Calculated properties

NaAlNpO5 in #15 by r2SCAN+U → field gradient Vzz (Na) 1.62 ×10²¹ V/m², field gradient's asymmetry (Na) 0.40, quadrupole coupling size (Na) 4.07 MHz, highest NQR line (Na) 2.09 MHz, field gradient Vzz (Al) -0.71 ×10²¹ V/m², field gradient's asymmetry (Al) 0.99